Computed values

| formula | space group | functional | ΔE(VB1–VB2) [eV] |
|---|---|---|---|
| C36H30N4 | P-1 | r²SCAN+rVV10 | 0.46 |